Computed values

[HSE06] Ba2La2O5 (No. 14): computed min. direct gap = 5.358 eV
[HSE06] Ca3N3V (No. 63): computed energy band gap = 1.91 eV
[DD-RSH-CAM] alpha-O2Se, pressure: 4.5 GPa: strong-absorption edge at α = 10 × 10⁴ cm⁻¹ = 6.449 eV, reflectance at 589 nm = 11.02 %, refractive index at 589 nm = 1.994, imaginary refractive index (589 nm) = 0.000, refractive index at 193 nm = 2.796, imaginary refractive index (193 nm) = 0.117; vs experiment: O2Se (P42/mbc) at ambient pressure: refractive index = 1.76 (at 589 nm)
[HSE06+D3(BJ)] 1T-VS2 (P-3m1): density of electronic states g(E) within roughly 0.2 eV on either side of the Fermi level = 0.448 states/eV per atom
[HSE06] ordered W0.5Mo0.5O3 (No. 160): computed energy band gap = 3.34 eV
[r2SCAN] Na4MgSi2Se6 (C2), -2% uniaxial strain along [100]: E_strain = 1.958 meV/atom, uniaxial normal stress (compression negative) = -1.246 GPa
[PBEsol] CuHfInPt (No. 93): enthalpy of formation = -0.45 eV/atom
[AM05] BiIn2Sr2 (No. 65) (remark: doubtful: it includes the strain energy of another functional's geometry): enthalpy of formation = -0.52 eV/atom
[r2SCAN] Ge2NSc4 (No. 139): average volume per atom = 18.4 A^3/atom
[r2SCAN] Ru6Ag6CuNi3 (Fmm2), +2.25% shear strain between [001] and [100]: average nearest-neighbour interatomic distance = 2.600 angstrom, smallest first-neighbour distance of copper = 2.643 angstrom, longest Cu bond length in the first coordination shell = 2.965 angstrom
[B3LYP] Ag5F2O4P (No. 38): computed min. direct gap = 2.338 eV
[WC] Cd2Co2La4Zn (No. 6), under biaxial strain of +3% in the (001) plane, other dimensions fixed: computed energy band gap = 0.00 eV